* AlGaIn2N4 [Cm]: PET-OMat-S (machine-learned potential) volume 13.5 Å^3/atom
* PtKCsCl3Br3 [R3m], on the lattice of CsRbPtCl3Br3: r2SCAN c33 23.10 GPa, c44 5.80 GPa
* CaTi4O8 [R-3m]: PBE highest spin magnetic moment among all atomic sites 0.359 μ_B
* copper monoxide (CuO), ultrathin sheet: LDA density of states N(E) averaged over approximately E_F ± 0.2 eV 0.774 states/eV per atom, average two-dimensional elastic modulus E_2D 150.2 N/m
* SnTiO4 [Pnc2], -0.8% uniaxial strain along [010]: PBE lattice parameter a 5.117 angstrom, b-axis length 4.663 angstrom, c 5.774 angstrom, calculated density 5.558 g/cm^3, mean NN distance 1.927 angstrom, minimum first-shell coordination distance d_min of O 1.854 angstrom
* Cd6ZnSeTe6 [Cm]: WC (remark: doubtful: it includes the strain energy of another functional's geometry) heat of formation -0.40 eV per atom
* AlScGaInO6 [R3], +1% uniaxial strain along [0001], other dimensions held: PBEsol m_e* 0.34 m_e
* HfNbSe2Te2 [P2/m]: PBE density of states N(E) averaged over approximately E_F ± 0.2 eV 0.568 states/eV per atom
* VPtSi [F-43m]: MACE-MPA-0 (machine-learned potential) heat of formation -0.46 eV per atom
* TaSiC2 [P3m1]: PBEsol calculated density 7.953 g/cm^3, mean NN distance 1.960 angstrom, lattice parameter a 3.205 angstrom, c 16.40 angstrom, average of the 4 shortest interatomic distances from the Ta site 2.064 angstrom
* tungsten(IV) oxide (WO2), ultrathin sheet: PET-MAD-S 1.6 (machine-learned potential) average two-dimensional elastic modulus E_2D 230.9 N/m
* Hg2ZnTe3 [C2]: PBEsol m_e* 0.23 m_e